First-principles data

InGaZnO4 quenched into the amorphous state at 3 K ps⁻¹, Ga atom (neighbours O at 1.84, 1.86, 1.86 and 1.88 Å; nearest metal Zn at 2.96 Å; 2.57 Å from the defect) at interstitial H (charge 0; as H on metal; nearest metals Zn at 1.7 Å, In at 2.4 Å, Ga at 2.5 Å, Ga at 2.6 Å and In at 3.0 Å) by DFT (r2SCAN) (remark: a learned potential made the glass; this method's Ga and In couplings were 30 to 70% too small in two measured radicals; the isotropic part lacks core polarization; this form is never the stable one in HSE06) → ⁶⁹Ga isotropic hyperfine coupling constant -28.1 MHz, ⁶⁹Ga hyperfine tensor eigenvalue closest to zero -27.6 MHz, principal ⁶⁹Ga hyperfine coupling constant of intermediate magnitude -28.3 MHz, principal ⁶⁹Ga hyperfine coupling constant of largest magnitude -28.6 MHz
amorphous Ga2O3, Ga atom (neighbours O at 1.82, 1.83, 1.87 and 1.88 Å; nearest metal Ga at 2.99 Å; 4.13 Å from the defect) at an O vacancy holding one H (charge 0; as H on metal; the missing O was bonded to 3 Ga; nearest metals Ga at 1.2 Å, Ga at 1.8 Å, Ga at 2.5 Å, Ga at 3.1 Å and Ga at 3.2 Å) by LAK on r2SCAN geometries (remark: not checked against measurements; a learned potential made the glass; the isotropic part lacks core polarization; this form is never the stable one in HSE06) → ⁶⁹Ga isotropic hyperfine coupling constant 36.2 MHz, ⁶⁹Ga hyperfine tensor eigenvalue closest to zero 34.2 MHz, principal ⁶⁹Ga hyperfine coupling constant of intermediate magnitude 35.0 MHz, principal ⁶⁹Ga hyperfine coupling constant of largest magnitude 39.5 MHz
amorphous Ga-Zn oxide (Ga:Zn = 5:1), Ga atom (neighbours O at 1.79, 1.86 and 1.90 Å; H at 1.59 Å; nearest metal Ga at 3.05 Å; 1.59 Å from the defect) at an O vacancy holding one H (charge 0; as H on metal; the missing O was bonded to 3 Ga; nearest metals Ga at 1.8 Å, Ga at 2.0 Å, Ga at 2.1 Å, Ga at 3.2 Å and Ga at 3.4 Å) by LAK on r2SCAN geometries (remark: not checked against measurements; a learned potential made the glass; it may ionize in a larger cell; the isotropic part lacks core polarization; this form is never the stable one in HSE06) → ⁶⁹Ga isotropic hyperfine coupling constant 108 MHz, ⁶⁹Ga hyperfine tensor eigenvalue closest to zero 98.0 MHz, principal ⁶⁹Ga hyperfine coupling constant of intermediate magnitude 99.0 MHz, principal ⁶⁹Ga hyperfine coupling constant of largest magnitude 125 MHz